DFT results

1. Sr<sub>2</sub>KIO<sub>6</sub> [P2<sub>1</sub>/c, No. 14]: HSE06 theoretical electronic band gap 4.68 eV
2. Mn2InO4 [I41/amd]: r2SCAN+U theoretical electronic band gap 0.00 eV
3. Rb2Mg2S3 [C2/m]: HSE06 theoretical electronic band gap 3.39 eV
4. HoTl<sub>3</sub> intermetallic [Pm-3m, No. 221]: r2SCAN (remark: 4f levels left out) theoretical electronic band gap 0.00 eV
5. VCoRuZn intermetallic [F-43m, No. 216]: r2SCAN theoretical electronic band gap 0.00 eV
6. rock-salt CeO: HSE06 theoretical electronic band gap 0.00 eV
7. orthorhombic NbO<sub>5</sub>P: GW (G0W0@r2SCAN) theoretical electronic band gap 4.30 eV
8. barium holmium silver selenide (BaHoAgSe<sub>3</sub>) [Cmcm, No. 63]: r2SCAN+rVV10 (remark: 4f levels left out) theoretical electronic band gap 1.58 eV
9. YScCSe [P-6m2]: r2SCAN theoretical electronic band gap 0.00 eV
10. LiHgPd2F8 [C2/m]: HSE06 theoretical electronic band gap 0.48 eV
11. YPO [Pnma, No. 62]: HSE06 theoretical electronic band gap 0.00 eV
12. C<sub>8</sub>H<sub>4</sub>Br<sub>6</sub> [P2<sub>1</sub>/c, No. 14]: HSE06 theoretical electronic band gap 4.10 eV